Simulation summary

crystal	space group	method	remark	volume [Å³/atom]
TaRu5Si4	P4/mmm	PET-OMAD-S (machine-learned potential)	-	12.9
elpasolite Cs2NaLaBr6	Fm-3m	r²SCAN	-	38.9
Pb8Se5S	C2/m	r²SCAN	-	29.6
CsUAuSe3	Cmcm	MACE-MPA-0 (machine-learned potential)	-	31.3
Sc6Cu4AlIn	I4/mmm	PET-OMat-S (machine-learned potential)	-	18.5
Ba2EuReO6	Fm-3m	SevenNet-0 (machine-learned potential)	not the ground state	15.9
Cu2InAlTe4	I-42m	HSE06	-	29.0
Nb8V	C2/m	GFN1-xTB (tight binding)	-	17.8
W3B	Cmcm	PET-MAD-S 1.6 (machine-learned potential)	-	13.3
MgZn3La4Sn4	C2/m	GGA-PBEsol	doubtful: it relaxed to a cell whose proportions differ from the given one's by over 8%	25.9
TaW3Mo4	Immm	PET-MAD-S 1.6 (machine-learned potential)	-	16.1
Be2GeSiAs4	I-4	GGA-PBEsol	-	19.3